DFT results

- rhombohedral BiLi2Mn3O8 (R-3m): PBE+U mean atomic volume 12 Å^3/atom
- hexagonal B2CrIr2V (P-62m): GGA-PBE net magnetization 0.0 μ_B/atom
- hexagonal SbTeV2 (P-6m2), at the lattice parameters of Cr2SbTe: GGA-PBEsol nearest-neighbor distance averaged over all atoms 2.716 Å, mean distance between the vanadium site and the 8 closest atoms 2.761 Å
- rhombohedral MoS7Sn3Te (R3m): r²SCAN (remark: doubtful: it includes the strain energy of another functional's geometry) ΔE_f -0.4 eV per atom
- orthorhombic Si2WZr (Pmmm): LDA mean atomic volume 15 Å^3/atom
- tetragonal Bi (P4/nmm), under 2 GPa pressure: optB88-vdW (remark: doubtful) average band velocity magnitude at E_F 13.21 10⁵ m/s
- C11b NbSi2: GGA-PBEsol D(E) averaged from about 0.2 eV below to about 0.2 eV above E_F 0.315 states/eV per atom, average band velocity magnitude at E_F 6.749 10⁵ m/s
- monoclinic BiGeSbTe4 (P2), +2.4% (001) biaxial strain: HSE theoretical minimum vertical band gap 0.395 eV; vs measured: unstrained BiGeSbTe4 (trigonal, R-3m): band gap = 0.2 eV
- AgF2H (R-3m): revPBE+D3(BJ) (remark: doubtful) hole effective mass m_h* harmonically averaged over directions 4.816 mₑ
- tetragonal ClCu (I41/amd), uniaxial [100] strain of +2.4%: PBE+U theoretical minimum vertical band gap 2.458 eV; vs measured: unstrained ClCu (F-43m): band gap = 3.4 eV
- rhombohedral C7HfSi6 (R3m): GGA-PBEsol (remark: doubtful: it includes the strain energy of another functional's geometry) ΔE_f -0.2 eV per atom
- W2Se3S, sheet, +4.8% biaxial strain in its plane: GGA-PBE hole effective mass m_h* harmonically averaged over directions 1.401 mₑ, energy relative to the unstrained structure 60.46 meV atom⁻¹, mean in-plane 2D stress (positive = tensile) 5.961 N/m